Computed values

Ti2CuAg3 (P-6m2) (+1.5% biaxial strain in the (11-20) plane) was studied in TM (remark: doubtful: the cell isn't fully relaxed), where its D(E) averaged from about 0.2 eV below to about 0.2 eV above EF equals 0.776 states/eV per atom, its elastic strain energy equals 4.569 meV atom⁻¹ and its average in-plane normal stress (+ tensile, − compressive) equals 3.319 GPa.

Within r²SCAN+rVV10, ordered ZnS₀.₄Se₀.₂Te₀.₄ (Cm) ((001)-plane biaxial strain: +2%) is found to have a volume of 24 Å^3/atom.

Sr4MgO5 (I4/mmm) was studied in r²SCAN0+SOC, where its calculated band gap equals 5.7 eV.

Zn₄BeSeTe₄ (Imm2) was studied in GGA-PBEsol, where its static dielectric constant κ equals 11.

InGaB2As3Sb (Cm) was studied in DFT-LDA (remark: doubtful: it includes the strain energy of another functional's geometry), where its ΔEf equals 0.1 eV per atom.

Within r²SCAN, ordered In₀.₅Ga₀.₅As₀.₇₅Sb₀.₂₅ (P3m1) (under 2 GPa pressure) is found to have a volume of 26 Å^3/atom.

Within rVV10, Ge₂TiNbO₆ (R3) (remark: without LO-TO splitting) is found to have a highest optical phonon frequency at Γ of 631 1/cm.

Within BEEF-vdW, AlCuNiZr (P3̄m1) is found to have a D(E) averaged from about 0.2 eV below to about 0.2 eV above EF of 0.570 states/eV per atom.